With r²SCAN molecular dynamics, we obtain for the recoil ejection of Br from the surface of originally bare monoclinic HfO2(-111) to which HBr has been added at 0.8 per nm² (Br recoil perpendicular to and away from the surface, outermost site, 3 Br–Hf surface bonds, cell area 1.31 nm², 0 K) (remark: not checked against measurements; it probably comes clear as an ion, and the cost of making it neutral is counted) an est. post-escape outward K.E. of Br (recoil energy 5.594 eV) of 0.10 eV.

Calculations on an adsorbed manganese cluster of 3 atoms on clean InP(110) (most stable structure located, not reacted with the substrate) with DFT-PBEsol (remark: the same calculation in r2SCAN+rVV10 missed its lab check; an atom lies within the surface; includes a change of depth between the clusters; the intact adatom is only metastable; rests on an intact structure that is metastable against reacting with the surface; the flat form isn't level) yield a dissociation energy for loss of one atom as an isolated adatom of 1.01 eV.

With DFT-r2SCAN, we obtain for a Pb(110) slab in Fm-3m (relaxed 1×1 slab, 15.9 Å thick, cleaved across a 1.77 Å interlayer gap) an electron work function of 3.77 eV. When Pb (Fm-3m) is measured, the work function is 4.3 eV (photoelectric effect).

With harmonic transition-state theory on optB88-vdW//rev-vdW-DF2, we obtain for the CH3CH(CH2)CH3 dissociation step Al(CH3CH(CH2)CH3)3* → Al(CH3CH(CH2)CH3)2* + CH3CH(CH2)CH3* on Al/Sc-terminated Al3Sc(111), I precoverage 5.4 nm⁻² (surface cell area 2.03 nm²) (remark: the same calculation in rev-vdW-DF2 missed its lab check on clean surfaces' barriers; the saddle has no imaginary mode on a rigid slab; may be too fast, as any rise to the separated fragments isn't counted) a log10 of the forward rate coefficient in s⁻¹ at 200 °C of 1.5, a log10 of the forward rate coefficient in s⁻¹ at 300 °C of 3.3 and a log10 of the forward rate coefficient in s⁻¹ at 400 °C of 4.6.